Computed values

[r2SCAN] TaMo4 [I4/mmm], (116) surface: surface energy = 3.30 J/m2
[r2SCAN] hafnium titanate [P21212], (011) surface (remark: perhaps lowered by a distortion): surface energy = 1.25 J/m2
[r2SCAN+rVV10] La5Te5S2 [C2/m], (001) surface: surface energy = 0.65 J/m2
[r2SCAN] Cs12K3Au4 [Im-3m], (210) surface: surface energy = 0.11 J/m2
[r2SCAN+rVV10] Al2CTe [I-42d], (101) surface (remark: may be polar): surface energy = 1.35 J/m2
[r2SCAN] ScHf [P-6m2], (20-21) surface: surface energy = 1.67 J/m2
[r2SCAN] Y4AsS3 [Pm-3m], (100) surface: surface energy = 0.67 J/m2
[r2SCAN] BaGa2As2 [P2/m], (210) surface: surface energy = 0.40 J/m2
[r2SCAN] CdIn2GeN4 [Pmn21], (210) surface: surface energy = 1.53 J/m2
[r2SCAN] KPbBP2O8 [Cc], (100) surface (remark: perhaps lowered by a distortion): surface energy = 0.55 J/m2
[r2SCAN] Mg2HgZn2Se5 [C2], (10-2) surface: surface energy = 0.41 J/m2
[r2SCAN+rVV10] In3GaO6 [R3], (10-14) surface (remark: may be polar): surface energy = 1.72 J/m2